Simulation summary

PET-MAD-S 1.6 (machine-learned potential) run on LaRbCs2F6 [Fm-3m, no. 225] (remark: without LO-TO splitting) finished: maximum zone-center phonon frequency (no LO-TO splitting) = 463 1/cm
DFT (r2SCAN) run on ScMn2B6 [Immm] finished: E_f = -0.49 eV per atom
SevenNet-0 (machine-learned potential) run on MoAs (molybdenum monoarsenide) [Cmcm, no. 63], on the lattice of NbAs finished: bulk modulus K = 97 GPa
mBJ run on Sn3HfO8 [P2, no. 3], at 6 GPa (remark: doubtful) finished: m_h* (harmonic average over directions) = 2.815 m_0
DFT-PBEsol run on MnBaAs2O8 [C2/m, no. 12] finished: mean atomic volume = 13.8 Å³/atom
hybrid DFT (HSE06) run on Ba6Zn2HgIn3 [Immm], +4.5% shear strain between [010] and [100] finished: calculated bandgap = 0.00 eV
hybrid DFT (HSE06) run on BaSbO3 [C2/m, no. 12], +1.5% uniaxial strain along [001] (remark: doubtful) finished: m_h* (harmonic average over directions) = 0.606 m_0
PET-OMat-S (machine-learned potential) run on NiFe5Co4 [P2/m, no. 10] (remark: without LO-TO splitting) finished: maximum zone-center phonon frequency (no LO-TO splitting) = 289 1/cm
DFT (r2SCAN) run on Y2ZrIr3 [P4/mmm], +2% biaxial strain in the (001) plane finished: mean biaxial stress (tension positive) = 4.166 GPa
vdW-DF-C09 run on AgSbF4 [P4/mmm, no. 123] (remark: doubtful: it includes the strain energy of another functional's geometry) finished: E_f = -1.93 eV per atom
PET-OMat-S (machine-learned potential) run on Sr3N2 (strontium nitride) [C2/m, no. 12], +3% uniaxial strain along [100] finished: elastic strain energy = 1.453 meV atom⁻¹, longitudinal stress in uniaxial tension (+) or compression (−) = 0.066 GPa
DFT-PBEsol run on ordered Cs0.5Rb0.5Br0.5I0.5 [P4/mmm, no. 123], -3% uniaxial strain along [100], other dimensions held finished: elastic strain energy = 2.931 meV atom⁻¹, longitudinal stress in uniaxial tension (+) or compression (−) = -0.582 GPa
vdW-DF-cx run on Pd2Ta [Immm, no. 71] finished: average DOS within approximately ±0.2 eV of the Fermi level = 0.589 states/eV per atom, Fermi velocity averaged over the Fermi surface = 5.167 10⁵ m/s
DFT (LDA) run on Ti2ScSrBa2O9 [P-3m1, no. 164] (remark: without LO-TO splitting) finished: maximum zone-center phonon frequency (no LO-TO splitting) = 744 1/cm
PET-MAD-S 1.6 (machine-learned potential) run on TaTiW2 [Fm-3m] finished: bulk modulus K = 197 GPa
DFT (r2SCAN) run on ScZn2PN4 [I-4, no. 82] finished: average electron effective mass = 0.46 m_0